low-density amorphous structure of InGaZnO₄ at 5.24 grams per cubic centimetre, O atom (bonded to 1 Ga and 2 Zn; 2.99 Å from the defect) at an O vacancy holding one H (charge +1; as H on metal; the missing O was bonded to 2 Ga and 1 Zn; nearest metals Ga at 1.7 Å, Ga at 1.8 Å, Zn at 3.4 Å, Ga at 3.9 Å and In at 3.9 Å) | DFT-r2SCAN (remark: such values missed their lab check; a learned potential made the glass) | nuclear quadrupole coupling constant C_Q of ¹⁷O: 4.67 MHz | quadrupolar asymmetry: 0.47